Simulation summary

alpha-quartz silicon dioxide, Te_O, total magnetization (μB): 2 for q = +2, 1 for q = +1, metastable minimum for q = +1 by HISS (remark: such values missed their lab check) -> PL band width W(0 K) for electron capture by the +2 state 0.56 eV, emission linewidth at 0 K for hole capture by the +1 charge state 0.56 eV